First-principles data

We ran r2SCAN on an In atom (bonded to 6 O; 2.87 Å from the defect) at interstitial H (charge -1; as a hydroxyl; nearest metals Zn at 2.5 Å, Ga at 2.8 Å, In at 2.9 Å, Zn at 3.0 Å and Ga at 3.1 Å) in melt-quenched amorphous InGaZnO4 (quench rate 270 K/ps) (remark: not checked against measurements; a learned potential made the glass; metals trap two of the electrons, and in HSE06 such forms are almost never as stable as charge +1; includes a lasting rearrangement of the glass; without the cell's charged background, about 0.2 eV higher per unit of positive charge; with the core hole its sign may differ) and found that its initial-state In 1s binding-energy shift (relative to its element's mean in the defect-free film) is -0.27 eV and its initial-state In 1s binding-energy shift (relative to the same atom without the defect) is -0.26 eV.